HSE06 on r2SCAN+rVV10 geometries predicts that a vacuum-separated ZrO2 (110) slab containing 6 cation planes and constructed from the tetragonal structure (space group P42/nmc) (indexed on a 3.6 × 3.6 × 5.2 Å cell, with 4 H2O taken up on each face per 26 Å² cell) (remark: not checked against measurements; the bare film is only metastable; some molecules are loosely bound and turn easily; sensitive to the arrangement of H) has a change in ionisation energy from the bare film (from the bulk band edge, mean of both faces) of -1.38 eV.